formula; case; functional; remark; a_iso(²⁷Al) [MHz]; ²⁷Al anisotropic hyperfine constant b (A∥ = a + 2b) [MHz]
AlN; C–Zr complex (C_N–Zr_Al), charge -1, spin 1/2, about Cs symmetry, nucleus: Al with 4 N at 1.84 to 1.90 Å, 3.22 Å from the atom with the most spin, mean of 2 alike; r²SCAN on HSE06 geometries; the isotropic part lacks core polarization; 52.6; 2.25